Simulation summary

Compound  System  Theory  Remark  Core-level Al 2p3/2 binding-energy shift (relative to the substrate's own line) [eV]
amorphous Al₂O₃ with 7.2 OH groups/nm²  surface Al atom (bonded to 5 O, and to O of the adsorbate; 2.0 Å below the adsorbate-free surface's top heavy atom) beside intact adsorbed iPrOH, adsorbed at a surface density of 0.90 × 10¹⁴ per cm²  HSE06 ΔSCF on r2SCAN+rVV10 geometries  one small patch, and a learned potential made the glass; the surface is metastable, as it has a lower form  0.71